## (101) surface of α-cristobalite SiO$_2$ with a single-silanol density of 4.9 nm⁻², etch step (*O)SiF3 + HCl(g) + NH3(g) → *OH + NH3(g) + SiClF3(g) (HCl breaking the last Si-O back bond, with NH3 as the proton's relay; once the site has reacted with 2 HF), cell area 1.63 nm²
HSE06-D3(BJ)//r2SCAN+rVV10 results
remark: not checked against measurements; a proton is already shared or passed in the adsorbed state
co-adsorption energy of both molecules before reaction (negative if bound): -1.98 eV

## the reaction HI* → H* + I* on Al/Rh-terminated RhAl(110) precovered with 4.9 I per nm², 1.01 nm² cell
harmonic transition-state theory on r2SCAN+rVV10//rev-vdW-DF2 results
remark: the same calculation in rev-vdW-DF2 missed its lab check on clean surfaces' barriers; a lower path, on which other bonds change too, may exist
log10 of the backward rate constant in s⁻¹ (300 °C, per site at unit coverages): -0.3
log10 of the reaction probability per collision from the gas (300 °C, if the layer doesn't block it): -2.4

## the reaction CH3CH(CH3)O* → CH3C(CH3)O* + H* on Si/Ti-terminated Ti5Si3(0001)
harmonic transition-state theory on optB88-vdW//rev-vdW-DF2 results
remark: the same calculation in rev-vdW-DF2 missed its lab check on barriers; the program warned about an electronic state; the barrier may be too low, as DFT didn't follow the whole path
log10 of the forward rate constant in s⁻¹ (200 °C): 2.1
log10 of the forward rate constant in s⁻¹ (300 °C): 3.9
log10 of the forward rate constant in s⁻¹ (400 °C): 5.2
log10 of the backward rate constant in s⁻¹ (300 °C, per site at unit coverages): -1.0

## Ag(C$_3$H$_2$O$_4$)$_2$³⁻ ion in water solution, linear, singlet, ligand bound by 2 carboxyl O; ligand, in any protonation state: malonate
B3LYP-D4/C-PCM with no outer waters results
bond length from Ag to the ligand's carboxyl O: 2.130 Å

## monoclinic ZrO2 in P21/c, Nb on Zr's site next to interstitial H, charge -1, spin 1/2, about C1 symmetry, nucleus: O with 3 Zr at 2.15 to 2.20 Å, 1 H at 2.26 Å and 1 Nb at 2.26 Å, 2.26 Å from the atom with the most spin
PBEsol on HSE06 geometries results
isotropic ¹⁷O hyperfine coupling a: 1.92 MHz
axial ¹⁷O hyperfine coupling b (A∥ = a + 2b): -1.98 MHz
net spin on the atom (in its Voronoi cell): 0.016 electrons

## Ni2Si in Pnma, Sb on Si's site, rich limits set by the pure elements or spontaneous vacancies, ignoring other compounds
r2SCAN results
remark: not checked against measurements
solution energy (Ni-rich, Sb from bulk Sb): 0.64 eV
solution energy (Si-rich, Sb from bulk Sb): 2.22 eV

## Ta2C in P-3m1, interstitial Rh
optB86b-vdW on r2SCAN geometries results
remark: not checked against measurements
solution energy (against bulk Rh): 4.91 eV

## Si–N bond cleavage by HF together with H$_3$O⁺ in the silicon nitride cluster model Si(NHSiH$_3$)(OH)$_2$-NHSiH$_3$ in aqueous solution, 3 extra explicit H2O, [preassociated etchant] = 1 M, associative mechanism
ωB97M-V/C-PCM//B3LYP-D4 results
remark: this method missed its lab check; no saddle was found, so a constrained structure stands in for it
Gibbs energy of the third transition state relative to the separated reactants (Si-N breaks, 25 °C): -23.2 kJ/mol

## a-InGaZnO (In:Ga:Zn = 2:1:3), Zn atom (bonded to 4 O at 1.92 to 1.99 Å), pristine, quenched model 6
r2SCAN results
remark: such values missed their lab check; a learned potential made the glass
quadrupole coupling C_Q of ⁶⁷Zn: 11.7 MHz
field-gradient asymmetry η: 0.82

## gas-phase ion-pair formation e⁻ + GaMe3(thf) → GaMe3⁻ + THF⁺ + e⁻, thf: tetrahydrofuran
ωB97M-V//ωB97X-D3(BJ) results
remark: not checked against measurements
thermochemical threshold energy at 0 K: 10.05 eV

## an isolated pair of neutral La and Pb atoms, lowest electronic state found, relative to the separate atoms
scalar-relativistic r2SCAN results
remark: not checked against measurements; r2SCAN's free La atom has a configuration that isn't the lowest in CCSD(T); lacks spin-orbit coupling, which matters here
interaction energy (1.2 Å apart): 165.8 eV
interaction energy (1.3 Å apart): 112.9 eV
interaction energy (1.4 Å apart): 77.96 eV
interaction energy (1.5 Å apart): 54.16 eV
interaction energy (1.6 Å apart): 37.53 eV
interaction energy (1.8 Å apart): 17.27 eV

## bare (111)-oriented copper surface, C atom (bonded to 2 H and 2 C; one of 2 alike) of intact adsorbed BuNH2, adsorption density 1.14 nm⁻²
RPBE ΔSCF on r2SCAN+rVV10 geometries results
remark: not checked against measurements; the hole is probably overscreened in this small cell
core-level C 1s binding-energy shift (relative to C bonded to 2 H and 2 C in gaseous BuNH2, a mean over 2 such atoms, after adding the adsorbate-free surface's work function): -0.67 eV

## interstitial Y in a-SiCN:H with 21 at.% H, charge: +1, configurational average over supercells
PBEsol on r2SCAN geometries results
remark: not checked against measurements; the glass is a bond-switching model; the guest binds to a flaw of the glass in some cells; the glass settles at the lowest site, which raises the barrier; a lower path may be missing
barrier to migrate 10 Å from its lowest site: 3.72 eV

## Sn in place of one Si atom 5.3 Å below the Si-terminated ZrSi2(021) surface, axes c < a < b
BEEF-vdW on rescaled rev-vdW-DF2 geometries results
remark: the same calculation in rev-vdW-DF2 missed its lab check on pure metals; not fully relaxed
substitution energy (Sn taken from solid α-Sn, Si returned to solid Si): 0.78 eV

## gas-phase ligand-exchange reaction Si(CH$_3$)$_2$(OCH$_3$)$_2$ + Al(CH$_3$)$_3$ → Si(CH$_3$)$_3$(OCH$_3$) + Al(CH$_3$O)(CH$_3$)$_2$
transition-state theory with Eckart tunneling on ωB97M-V//ωB97X-D3(BJ) results
remark: not checked against measurements
log10 of the reaction probability per collision (100 °C, high-pressure limit): -13.2
log10 of the reaction probability per collision (200 °C, high-pressure limit): -12.0
log10 of the reaction probability per collision (300 °C, high-pressure limit): -11.1
log10 of the reaction probability per collision (400 °C, high-pressure limit): -10.5

## In-Zn-O in the amorphous phase (In:Zn at. ratio 1:2), In atom (bonded to 5 O; 2.29 Å from the defect) at an O vacancy (charge 0; the missing O was bonded to 2 In and 2 Zn; nearest metals Zn at 2.1 Å, Zn at 2.2 Å, In at 2.3 Å, In at 2.6 Å and Zn at 3.3 Å)
LAK on r2SCAN geometries results
remark: such values missed their lab check, which had only other elements; a learned potential made the glass
quadrupole coupling C_Q of ¹¹⁵In: -273 MHz

## reaction Hf(HN(CH3)2)(N(CH3)2)CpN* → Hf(N(CH3)2)CpN* + HN(CH3)2* on Hf/N-terminated HfN(100)
RPBE//rev-vdW-DF2 results
remark: the barrier may be far too high, as the path may not begin at the reactant's lowest pose; no saddle, as the path falls straight to the products
energy of the proposed path's top above the adsorbed reactant: 0.33 eV

## Pca2₁ Hf$_{0.5}$Zr$_{0.5}$O$_2$ with La on 6.25% and Ta on 6.25% of the cation sites, (001)-oriented film at +2% biaxial strain, single Hf$_{14}$Zr$_{14}$La$_2$Ta$_2$O$_{64}$ special quasirandom structure, lowest unconstrained polarization-switching path found for 32 formula units
LDA results
remark: not checked against measurements; the path passes a structure below both polar states; its saddle is one of uniform reversal
switching barrier: 19.2 meV per formula unit

## Al vacancy near the interface of Si$_3$N$_4$ on the polar faces of Al$_{0.25}$Ga$_{0.75}$N, 3.9 Å deep in Al$_{0.25}$Ga$_{0.75}$N from interface 2, the N-polar (000$\bar{1}$) face of Al$_{0.25}$Ga$_{0.75}$N in contact with Si$_3$N$_4$, 4-fold N coordinated
HSE06 results
remark: one site in one model; the defect moves or rebonds away from this site; this method missed its lab check
transition level above valence band of Al0.25Ga0.75N (+3/+1): 1.03 eV
transition level below conduction band of Al0.25Ga0.75N (+3/+1): 2.69 eV
transition level above valence band of amorphous Si3N4 (+3/+1): 0.60 eV
transition level below conduction band of amorphous Si3N4 (+3/+1): 3.84 eV

## Mg diffusion along the Σ5 (210)[001] symmetric tilt grain boundary in fcc Ir
PBEsol results
remark: the same calculation in r2SCAN missed its lab check
energy of the substitutional Mg above the most stable state of Mg there: 0.00 eV
energy of the pair of substitutional Mg and a vacancy on Ir sites above the most stable state of Mg there: 0.77 eV
energy of the Mg interstitial or interstitialcy above the most stable state of Mg there: 1.79 eV

## gaseous LaCl3, name: lanthanum trichloride
binary-encounter-Bethe (BEB) theory on G0W0 levels//ωB97X-D3(BJ) results
remark: not checked against measurements
electron-impact ionization rate coefficient (Maxwellian electrons, kT = 2 eV): 3.9e-16 m³/s
electron-impact ionization rate coefficient (Maxwellian electrons, kT = 3 eV): 3.6e-15 m³/s
electron-impact ionization rate coefficient (Maxwellian electrons, kT = 5 eV): 2.4e-14 m³/s
electron-impact ionization rate coefficient (Maxwellian electrons, kT = 10 eV): 1.2e-13 m³/s

## H_i defect in amorphous In-Al-Zn oxide, cation ratio In:Al:Zn = 3:1:2, N = 154 atoms, sample 5, E$_F$ − E$_{CBM}$ = 0, with respect to ½H$_2$
HSE06 results
remark: a learned potential made the glass; not checked against measurements
formation energy at the most stable site (charge +1): -1.01 eV
formation energy at the most stable site (charge -1, counting only the hydride at -1): 0.87 eV
formation energy at the most stable site (charge -1, as a hydroxyl beside two trapped electrons): 0.24 eV

## a-InGaZnO (In:Ga:Zn = 2:1:1), Zn atom (bonded to 4 O; 3.96 Å from the defect) at an O vacancy with one H 2.2 Å away (charge -1; as H on metal; the missing O was bonded to 1 In and 2 Ga; the metals nearest to the vacant site are Ga at 1.0 Å, Ga at 1.8 Å, In at 2.7 Å, In at 3.0 Å and Zn at 3.4 Å)
r2SCAN results
remark: such values missed their lab check; a learned potential made the glass; metals trap two of the electrons, and in HSE06 such forms are almost never as stable as charge +1; the sign means little, as η is near 1
quadrupole coupling C_Q of ⁶⁷Zn: -19.7 MHz
field-gradient asymmetry η: 0.94

## Ga-Zn-O in the amorphous phase (Ga:Zn at. ratio 2:1), O atom (neighbours Ga at 1.87 Å (which has 4 O), Ga at 1.87 Å (4 O), Ga at 2.07 Å (3 O); 3.14 Å from the defect) at an O vacancy (charge 0; the missing O was bonded to 3 Ga; nearest metals Ga at 1.4 Å, Ga at 1.5 Å, Ga at 2.8 Å, Ga at 3.4 Å and Ga at 3.6 Å)
LAK with a full core hole on r2SCAN geometries results
remark: such values missed their lab check; a learned potential made the glass; includes a lasting rearrangement of the glass
shift of the onset of the O K-edge absorption (relative to the same atom without the defect): -0.72 eV
shift of the centroid of the O K-edge absorption (relative to the same atom without the defect): -0.04 eV

## amorphous InGaZnO4 of low density (5.24 g/cm³), O atom (neighbours Zn at 1.89 Å (which has 4 O), Zn at 1.99 Å (4 O), In at 2.08 Å (5 O)), defect-free, quenched sample 6, 1 eV broadening, energy scale calibrated to ZnO's measured peak
r2SCAN with a full core hole results
remark: such values missed their lab check; a learned potential made the glass
onset of the O K-edge absorption (where the cross-section reaches 0.25 Mb): 531.17 eV
centroid of the O K-edge absorption (over 528 to 548 eV): 538.50 eV
peak energy of the O K-edge absorption (1st of 2 peaks): 533.7 eV
peak energy of the O K-edge absorption (2nd of 2 peaks): 541.3 eV

## monoclinic HfO2 in P21/c, Al on Hf's site next to Sn on Hf's site, charge 0, spin 1/2, about C1 symmetry, nucleus: O with 1 Sn at 2.04 Å and 2 Hf at 2.07 to 2.17 Å, 2.77 Å from the atom with the most spin
PBEsol on HSE06 geometries results
remark: a lower, rearranged state exists
isotropic ¹⁷O hyperfine coupling a: -4.64 MHz
axial ¹⁷O hyperfine coupling b (A∥ = a + 2b): -9.83 MHz
quadrupole coupling eQVzz/h of ¹⁷O: -3.44 MHz
net spin on the atom (in its Voronoi cell): 0.061 electrons

## In-Zn-O in the amorphous phase (In:Zn at. ratio 1:5), O atom (bonded to 1 In and 3 Zn; 3.65 Å from the defect) at interstitial H (charge -1; as H on metal; nearest metals Zn at 1.7 Å, Zn at 1.7 Å, Zn at 2.9 Å, Zn at 3.1 Å and Zn at 3.2 Å)
r2SCAN results
remark: not checked against measurements; a learned potential made the glass; usually not the lowest form at this charge; without the cell's charged background, about 0.2 eV higher per unit of positive charge; with the core hole its sign may differ
initial-state O 1s binding-energy shift (relative to its element's mean in the defect-free film): 0.46 eV
initial-state O 1s binding-energy shift (relative to the same atom without the defect): 0.14 eV

## In-Ga-O in the amorphous phase (In:Ga at. ratio 1:1), O atom (bonded to 2 In and 1 Ga; 3.35 Å from the defect) at an O vacancy (charge 0; the missing O was bonded to 1 In and 2 Ga; nearest metals In at 1.5 Å, Ga at 1.8 Å, Ga at 2.5 Å, Ga at 3.0 Å and Ga at 3.6 Å)
r2SCAN results
remark: not checked against measurements; a learned potential made the glass; with the core hole its sign may differ
initial-state O 1s binding-energy shift (relative to its element's mean in the defect-free film): -0.21 eV
initial-state O 1s binding-energy shift (relative to the same atom without the defect): 0.20 eV

## gaseous SiCl3Br, name: bromotrichlorosilane
G0W0@ωB97X-D3(BJ)//ωB97X-D3(BJ) results
binding energy of occupied level 7 (counted from the highest, with levels of like energy grouped): 18.1 eV

## rhombohedral Bi$_2$Te$_3$ in R$\bar{3}$m, Si interstitial (Si$_{i}$)
HSE06 results
remark: a lower state may be missing; this method missed its lab check
highest stable charge: 4 e
lowest stable charge: 0.00 e

## hexagonal La$_2$O$_3$ in P$\bar{3}$m1, Ge substitutional on La adjacent to a N substitutional on O (GeLa–NO), charge state 0, at the O site coordinated by 4 La at 2.37–2.45 Å
r2SCAN results
Bader charge of O (one atom 2.2 Å from the defect's centre): -1.38 e
Bader charge of O (mean over 2 atoms 2.4 Å from the defect's centre): -1.35 e
Bader charge of La (one atom 2.9 Å from the defect's centre): 2.07 e
Bader charge of La (mean over 2 atoms 3.1 Å from the defect's centre): 2.08 e
Bader charge of O (mean over 2 atoms 3.3 Å from the defect's centre): -1.41 e
Bader charge of O (mean over 2 atoms 3.6 Å from the defect's centre): -1.37 e

## one Cl atom replacing one O atom in amorphous In-Ga-Zn oxide (In:Ga:Zn atomic ratio 3:1:1), charge +1, as a chloride ion, with Cl bonded to Ga at 2.23 Å, In at 2.69 Å
r2SCAN results
remark: a learned potential made the glass
highest harmonic wavenumber of the defect's atoms, with the host held: 307 cm-1
Bader charge of that Cl: -0.61 e